Calculated properties

formula & space group & system & functional & remark & result \\
\hline
BiHf$_7$Zr$_8$O$_{32}$ & Cmm2 & - & DFT-r2SCAN & - & mass density 8.19 g/cm3; signed distance to the hull of all other phases (positive above) 49 meV atom⁻¹; atomization energy per atom 7.37 eV atom⁻¹ \\
CaGaAlTe$_4$ & I-4 & - & r2SCAN+rVV10 & - & compression modulus 23 GPa \\
Zr$_3$AlGe$_2$Si$_3$ & Cmcm & (150)-oriented surface & DFT-r2SCAN & - & surface formation energy 1.79 J m⁻² \\
BaSc$_2$IrGe & P4/nmm & - & DFT-r2SCAN & the magnetic order is undecided & magnetic moment per atom 0.13 μB per atom \\
CsAcS$_2$ & P6$_3$/mmc & - & DFT-r2SCAN & - & E$_{form}$ -2.18 eV atom⁻¹ \\
TiRe2B4 & Immm & - & DFT-r2SCAN & - & magnetic moment per atom 0.00 μB per atom \\
Ac$_5$RuS$_4$ & I4/m & (001)-oriented surface & DFT-r2SCAN & - & r2SCAN energy change on adsorption of N$_2$ without dissociation -1.53 eV \\
Y$_2$HfO$_5$ & P-1 & - & DFT-r2SCAN & - & mass density 6.72 g/cm3; signed distance to the hull of all other phases (positive above) 47 meV atom⁻¹; atomization energy per atom 7.43 eV atom⁻¹ \\
AgTi$_2$N & No. 129 & - & DFT-r2SCAN & - & cell volume per atom 13.5 Å³/atom \\
MoZn3In8Sn4Sb15Se & Cm & - & r2SCAN+rVV10 & - & modulus of elasticity in shear 20 GPa; Young's modulus 52 GPa \\
Ir$_4$Sb$_3$Te$_5$ & R3 & - & DFT-r2SCAN & - & compression modulus 128 GPa \\
Hf$_3$C$_2$Te & P6$_3$/mmc & - & the RPA on the rivals' mixture (on r2SCAN's orbitals) & - & RPA energy relative to competing phases 13 meV atom⁻¹ \\
ThCo3 & P21/m & - & DFT-r2SCAN & - & compression modulus 109 GPa \\
Lu$_2$RuAl & P4/mmm & - & DFT-r2SCAN & - & magnetic moment per atom 0.00 μB per atom \\
Be$_{13}$C$_5$N$_2$ & R3m & - & DFT-r2SCAN & - & magnetic moment per atom 0.00 μB per atom \\
BaW$_{28}$Al$_6$Ge$_2$B$_{32}$ & Cmmm & - & DFT-r2SCAN & - & cell volume per atom 11.2 Å³/atom \\
Ta$_2$O$_5$ & Pnma & Zr on the Ta site & r2SCAN, against HSE06's band edges & - & acceptor charge transition level referenced to the VBM 1.06 eV; energy separation between the deepest defect level and the nearest band edge 1.06 eV \\
Bi31RuO48 & R3 & - & DFT-HSE06 & - & calculated energy band gap 2.09 eV \\
Ta6Ni16Ge7 & Fm-3m & - & DFT-r2SCAN & - & cell volume per atom 12.5 Å³/atom \\
Ga$_2$Al$_4$O$_9$ & C2/c & - & DFT-HSE06 & - & calculated E$_g$ (direct) 6.57 eV; calculated E$_{gap}$ with SO coupling 6.39 eV; mass density 4.90 g/cm3; signed distance to the hull of all other phases (positive above) 20 meV atom⁻¹ \\
Ti$_8$Ga$_2$C$_4$Bi$_3$ & R3 & - & DFT-r2SCAN & - & mass density 6.76 g/cm3; signed distance to the hull of all other phases (positive above) 14 meV atom⁻¹; atomization energy per atom 5.43 eV atom⁻¹; Fermi-level density of states 0.39 per eV per atom \\
ZrSn$_2$ & Fddd & - & DFT-r2SCAN & - & E$_{form}$ -0.43 eV atom⁻¹ \\
Ga$_3$Te$_2$S & Cm & (001)-oriented surface & r2SCAN+rVV10 & - & surface formation energy 0.12 J m⁻² \\
CoFeN$_2$ & I-42d & - & DFT-r2SCAN & - & compression modulus 146 GPa \\